Relaxed structures from a DFT study of the reaction O-H* + ZnMe2 → O-ZnMe* + CH4 (first ligand exchange) on amorphous InGaZnO4 with 6.9 OH per nm²

They can include metastable forms, forms that only their symmetry keeps from distorting, and reference structures, such as a clean host or a free molecule. Many lattices were held, and may come from another functional. Learned potentials proposed many of the starting structures, and made any amorphous part.

A slab (1 C, 12 Ga, 16 H, 12 In, 55 O and 13 Zn atoms), relaxed in r2SCAN+rVV10 with the first 49 atoms held:
109
Lattice="10.829 0 0 0.3179 10.7511 0 0 0 27.5" pbc="T T F"
H 6.159 1.301 6.038
H 9.985 6.903 6
O 6.706 1.677 6.732
H 1.831 8.44 6.737
O 10.09 6.826 6.95
O 8.868 9.608 7.05
H 6.772 5.285 7.134
O 2.513 8.651 7.381
H 3.297 10.146 7.561
Zn 3.717 7.121 7.902
Zn 6.086 3.032 8.03
O 6.423 4.947 7.963
O 2.601 5.678 8.016
In 7.698 0.346 8.124
Zn 0.766 6.134 8.088
Ga 9.493 8.29 8.071
O 3.888 10.652 8.162
O 5.386 7.717 8.442
O 4.489 2.702 9.114
O 0.259 7.92 9.051
O 1.716 3.176 9.243
Zn 1.709 9.127 9.236
Ga 4.83 9.322 9.173
O 7.258 2.042 9.269
In 2.622 1.39 9.402
H 9.552 5.044 9.396
O 10.501 5.272 9.447
O 6.345 10.305 9.376
O 8.415 7.617 9.45
In 3.377 4.463 9.578
In 6.727 6.307 9.645
O 9.246 10.389 9.787
O 0.994 0.127 9.881
O 3.435 8.629 10.243
In 5.629 1.426 10.6
O 8.09 4.944 10.619
O 4.987 5.459 10.582
Ga 10.218 0.599 10.681
O 9.913 2.411 10.734
Zn 8.079 2.971 10.749
In 10.23 7.105 10.838
In 7.68 9.351 10.783
In 0.573 3.853 10.89
O 3.678 0.929 11.12
O 2.184 5.177 11.183
Zn 4.381 7.154 11.381
O 6.287 7.765 11.385
O 6.467 2.804 11.964
Zn 2.419 8.977 11.968
O 0.564 8.506 11.887
O 6.579 0.069 11.983
O 1.532 2.317 12.094
O 10.398 5.538 12.216
Zn 5.663 4.573 12.298
Ga 8.673 4.975 12.443
O 9.957 0.343 12.534
O 8.765 8.317 12.459
Ga 2.891 1.196 12.875
O 3.303 7.324 12.913
Ga 7.108 7.545 13.087
Ga 10.283 9.334 13.107
O 8.9 3.282 13.195
O 7.17 5.712 13.225
In 2.292 5.444 13.269
O 3.02 10.112 13.346
In 10.767 2.177 13.455
In 6.541 1.263 13.606
O 4.251 4.615 13.668
O 4.45 1.646 13.893
O 6.001 8.478 14.217
Zn 4.087 8.62 14.171
O 0.958 4.068 14.415
O 1.65 1.384 14.505
Ga 4.709 3.243 14.781
O 1.217 6.646 14.783
O 10.808 9.622 14.862
O 6.589 2.945 15.032
Ga 8.39 3.355 15.002
O 7.437 0.047 15.087
Zn 1.892 10.33 15.216
H 1.782 7.283 15.273
O 9.739 2.131 15.468
O 9.097 4.98 15.482
O 8.4 7.932 15.508
Ga 7.03 9.188 15.591
Ga 0.188 5.3 15.653
Zn 9.243 0.32 15.765
O 2.89 8.686 15.754
In 1.455 2.615 16.163
O 3.611 3.198 16.304
Zn 10.276 8.414 16.282
Ga 8.438 6.376 16.507
H 3.371 8.759 16.588
H 3.713 3.96 16.887
O 1.4 0.689 17.038
O 10.287 6.642 17.032
O 0.845 4.337 17.146
O 6.06 9.052 17.129
O 9.962 10.036 17.391
H 0.649 0.435 17.593
O 7.067 6.048 17.605
H 5.963 9.887 17.596
H 6.585 6.877 17.746
H 9.307 9.97 18.091
Zn 0.205 5.408 18.557
C 10.767 5.853 20.401
H 9.715 6.103 20.561
H 0.539 6.725 20.67
H 0.205 5.031 21.068

A slab (1 C, 12 Ga, 16 H, 12 In, 55 O and 13 Zn atoms), relaxed in r2SCAN+rVV10 with the first 49 atoms held:
109
Lattice="10.829 0 0 0.3179 10.7511 0 0 0 27.5" pbc="T T F"
H 6.159 1.301 6.038
H 9.985 6.903 6
O 6.706 1.677 6.732
H 1.831 8.44 6.737
O 10.09 6.826 6.95
O 8.868 9.608 7.05
H 6.772 5.285 7.134
O 2.513 8.651 7.381
H 3.297 10.146 7.561
Zn 3.717 7.121 7.902
Zn 6.086 3.032 8.03
O 6.423 4.947 7.963
O 2.601 5.678 8.016
In 7.698 0.346 8.124
Zn 0.766 6.134 8.088
Ga 9.493 8.29 8.071
O 3.888 10.652 8.162
O 5.386 7.717 8.442
O 4.489 2.702 9.114
O 0.259 7.92 9.051
O 1.716 3.176 9.243
Zn 1.709 9.127 9.236
Ga 4.83 9.322 9.173
O 7.258 2.042 9.269
In 2.622 1.39 9.402
H 9.552 5.044 9.396
O 10.501 5.272 9.447
O 6.345 10.305 9.376
O 8.415 7.617 9.45
In 3.377 4.463 9.578
In 6.727 6.307 9.645
O 9.246 10.389 9.787
O 0.994 0.127 9.881
O 3.435 8.629 10.243
In 5.629 1.426 10.6
O 8.09 4.944 10.619
O 4.987 5.459 10.582
Ga 10.218 0.599 10.681
O 9.913 2.411 10.734
Zn 8.079 2.971 10.749
In 10.23 7.105 10.838
In 7.68 9.351 10.783
In 0.573 3.853 10.89
O 3.678 0.929 11.12
O 2.184 5.177 11.183
Zn 4.381 7.154 11.381
O 6.287 7.765 11.385
O 6.467 2.804 11.964
Zn 2.419 8.977 11.968
O 0.564 8.507 11.886
O 6.578 0.068 11.984
O 1.529 2.315 12.093
O 10.397 5.539 12.215
Zn 5.663 4.572 12.299
Ga 8.672 4.976 12.443
O 9.955 0.344 12.534
O 8.765 8.317 12.46
Ga 2.89 1.197 12.875
O 3.304 7.325 12.913
Ga 7.107 7.546 13.087
Ga 10.283 9.335 13.107
O 8.899 3.284 13.196
O 7.169 5.713 13.224
In 2.29 5.445 13.268
O 3.019 10.113 13.345
In 10.765 2.176 13.455
In 6.54 1.262 13.608
O 4.249 4.615 13.667
O 4.45 1.645 13.893
O 6.002 8.478 14.22
Zn 4.088 8.625 14.171
O 0.955 4.07 14.411
O 1.651 1.387 14.506
Ga 4.709 3.243 14.78
O 1.212 6.649 14.778
O 10.809 9.627 14.861
O 6.588 2.945 15.031
Ga 8.389 3.359 15.002
O 7.436 0.047 15.09
Zn 1.893 10.335 15.219
H 1.777 7.287 15.268
O 9.738 2.134 15.468
O 9.095 4.983 15.486
O 8.403 7.933 15.513
Ga 7.031 9.186 15.594
Ga 0.185 5.302 15.65
Zn 9.241 0.324 15.766
O 2.89 8.69 15.754
In 1.455 2.621 16.163
O 3.611 3.199 16.304
Zn 10.274 8.421 16.279
Ga 8.442 6.379 16.516
H 3.372 8.761 16.588
H 3.712 3.963 16.885
O 1.401 0.695 17.038
O 10.293 6.65 17.033
O 0.85 4.347 17.143
O 6.061 9.044 17.132
O 9.962 10.042 17.391
H 0.65 0.441 17.594
O 7.068 6.054 17.61
H 5.962 9.878 17.602
H 6.588 6.885 17.748
H 9.307 9.976 18.092
Zn 0.301 5.484 18.546
C 0.214 5.963 20.401
H 10.778 7.018 20.502
H 10.279 5.369 20.908
H 1.167 5.793 20.906

A slab (1 C, 12 Ga, 16 H, 12 In, 55 O and 13 Zn atoms), relaxed in r2SCAN+rVV10 with the first 49 atoms held:
109
Lattice="10.829 0 0 0.3179 10.7511 0 0 0 27.5" pbc="T T F"
H 6.159 1.301 6.038
H 9.985 6.903 6
O 6.706 1.677 6.732
H 1.832 8.44 6.737
O 10.09 6.826 6.95
O 8.868 9.608 7.05
H 6.772 5.285 7.134
O 2.513 8.651 7.381
H 3.297 10.146 7.561
Zn 3.717 7.121 7.902
Zn 6.086 3.032 8.03
O 6.423 4.947 7.963
O 2.601 5.678 8.016
In 7.698 0.346 8.124
Zn 0.766 6.134 8.088
Ga 9.493 8.29 8.071
O 3.888 10.652 8.162
O 5.386 7.717 8.442
O 4.489 2.702 9.114
O 0.259 7.92 9.051
O 1.716 3.176 9.243
Zn 1.709 9.127 9.236
Ga 4.83 9.322 9.173
O 7.258 2.042 9.269
In 2.622 1.39 9.402
H 9.552 5.044 9.396
O 10.501 5.272 9.447
O 8.415 7.617 9.45
O 6.345 10.305 9.376
In 3.377 4.463 9.578
In 6.727 6.307 9.645
O 9.246 10.39 9.787
O 0.994 0.127 9.881
O 3.435 8.628 10.243
In 5.629 1.426 10.6
O 8.09 4.944 10.619
O 4.987 5.459 10.582
Ga 10.218 0.599 10.681
O 9.913 2.411 10.734
Zn 8.079 2.971 10.749
In 10.23 7.105 10.838
In 7.68 9.351 10.783
In 0.573 3.853 10.89
O 3.678 0.929 11.12
O 2.184 5.177 11.183
Zn 4.381 7.154 11.381
O 6.286 7.765 11.385
O 6.467 2.804 11.964
Zn 2.419 8.978 11.968
O 0.565 8.506 11.886
O 6.578 0.068 11.984
O 1.532 2.316 12.093
O 10.397 5.539 12.215
Zn 5.664 4.573 12.299
Ga 8.673 4.975 12.443
O 9.956 0.344 12.534
O 8.766 8.317 12.458
Ga 2.892 1.198 12.876
O 3.305 7.326 12.913
Ga 7.109 7.546 13.087
Ga 10.284 9.335 13.105
O 8.9 3.282 13.194
O 7.17 5.712 13.225
In 2.294 5.445 13.268
O 3.019 10.115 13.345
In 10.768 2.177 13.456
In 6.542 1.263 13.606
O 4.251 4.614 13.669
O 4.452 1.646 13.894
O 6.001 8.481 14.216
Zn 4.089 8.627 14.17
O 0.959 4.069 14.412
O 1.654 1.388 14.507
Ga 4.712 3.243 14.782
O 1.216 6.647 14.779
O 10.811 9.626 14.86
O 6.59 2.945 15.032
Ga 8.391 3.356 15
O 7.437 0.049 15.089
Zn 1.894 10.334 15.219
H 1.779 7.286 15.269
O 9.74 2.132 15.467
O 9.096 4.981 15.477
O 8.401 7.932 15.498
Ga 0.186 5.3 15.648
Ga 7.031 9.188 15.589
Zn 9.243 0.322 15.765
O 2.891 8.69 15.754
In 1.458 2.62 16.165
O 3.614 3.199 16.305
Zn 10.273 8.417 16.274
Ga 8.437 6.378 16.501
H 3.372 8.759 16.588
H 3.718 3.96 16.889
O 1.399 0.695 17.04
O 10.286 6.647 17.026
O 0.847 4.345 17.143
O 6.064 9.038 17.128
O 9.959 10.036 17.388
H 0.649 0.442 17.595
O 7.058 6.055 17.59
H 5.971 9.868 17.606
H 6.58 6.886 17.728
H 9.304 9.971 18.09
Zn 0.285 5.476 18.544
C 10.992 5.982 20.389
H 0.564 6.99 20.526
H 9.943 5.992 20.694
H 0.709 5.3 21.044

A slab (1 C, 12 Ga, 16 H, 12 In, 55 O and 13 Zn atoms), relaxed in r2SCAN+rVV10 with the first 49 atoms held:
109
Lattice="10.829 0 0 0.3179 10.7511 0 0 0 27.5" pbc="T T F"
H 6.159 1.301 6.038
H 9.985 6.903 6
O 6.706 1.677 6.732
H 1.832 8.44 6.737
O 10.09 6.826 6.95
O 8.868 9.608 7.05
H 6.772 5.285 7.134
O 2.513 8.651 7.381
H 3.297 10.146 7.561
Zn 3.717 7.121 7.902
Zn 6.086 3.032 8.03
O 6.423 4.947 7.963
O 2.601 5.678 8.016
In 7.698 0.346 8.124
Zn 0.766 6.134 8.088
Ga 9.493 8.29 8.071
O 3.888 10.652 8.162
O 5.386 7.717 8.442
O 4.489 2.702 9.114
O 0.259 7.92 9.051
O 1.716 3.176 9.243
Zn 1.709 9.127 9.236
Ga 4.83 9.322 9.173
O 7.258 2.042 9.269
In 2.622 1.39 9.402
H 9.552 5.044 9.396
O 10.501 5.272 9.447
O 8.415 7.617 9.45
O 6.345 10.305 9.376
In 3.377 4.463 9.578
In 6.727 6.307 9.645
O 9.246 10.39 9.787
O 0.994 0.127 9.881
O 3.435 8.628 10.243
In 5.629 1.426 10.6
O 8.09 4.944 10.619
O 4.987 5.459 10.582
Ga 10.218 0.599 10.681
O 9.913 2.411 10.734
Zn 8.079 2.971 10.749
In 10.23 7.105 10.838
In 7.68 9.351 10.783
In 0.573 3.853 10.89
O 3.678 0.929 11.12
O 2.184 5.177 11.183
Zn 4.381 7.154 11.381
O 6.286 7.765 11.385
O 6.467 2.804 11.964
Zn 2.419 8.978 11.968
O 0.56 8.5 11.892
O 6.591 0.073 11.978
O 1.518 2.353 12.143
O 10.419 5.534 12.222
Zn 5.702 4.589 12.251
O 9.984 0.347 12.543
Ga 8.692 4.973 12.45
O 8.761 8.317 12.487
Ga 2.883 1.186 12.86
O 3.294 7.338 12.9
Ga 7.096 7.542 13.081
Ga 10.294 9.341 13.119
O 8.899 3.282 13.196
O 7.185 5.709 13.226
In 2.262 5.477 13.271
O 3.024 10.112 13.334
In 10.785 2.18 13.542
In 6.561 1.254 13.61
O 4.25 4.677 13.575
O 4.473 1.675 13.804
O 5.992 8.446 14.221
Zn 4.077 8.624 14.172
O 1.69 1.359 14.514
Ga 4.689 3.304 14.644
O 1.082 4.066 14.568
O 1.271 6.643 14.831
O 10.794 9.603 14.887
Ga 8.402 3.367 15.01
O 7.385 0.034 15.114
O 6.572 2.945 15.112
H 1.833 7.295 15.304
Zn 1.896 10.319 15.257
O 9.673 2.083 15.443
O 9.172 4.967 15.453
Ga 6.915 9.2 15.644
Zn 9.202 0.284 15.781
Ga 0.246 5.335 15.78
O 8.282 7.972 15.796
O 2.917 8.705 15.77
In 1.883 2.619 16.145
O 3.96 3.129 16.332
Zn 10.254 8.414 16.347
H 3.482 8.841 16.545
Ga 8.489 6.303 16.567
O 10.304 6.634 17.013
O 5.669 9.306 16.974
O 1.613 0.736 17.08
Zn 5.541 2.572 17.171
O 1.021 4.246 17.177
O 10.04 10.085 17.414
O 7.137 5.546 17.493
H 5.737 10.121 17.482
H 0.82 0.574 17.609
H 6.477 6.197 17.756
H 7.739 1.655 17.911
H 0.717 4.343 18.083
H 9.421 10.057 18.149
C 6.801 1.874 18.432
H 6.454 0.964 18.93
H 7.002 2.627 19.198
